Within r²SCAN+rVV10, a free-standing (112) film of 8 cation layers cut from tetragonal (P42/nmc) HfO2 (indexed on a 3.6 × 3.6 × 5.2 Å cell, with 3 × (O replaced by 2 F) on each face per 36 Å² cell) (remark: not checked against measurements; it may have no barrier to the lower form; only metastable) is found to have a cation interlayer relaxation Δd_7,8 vs. bulk (counted from the higher-E_vac surface) of -2.5 %.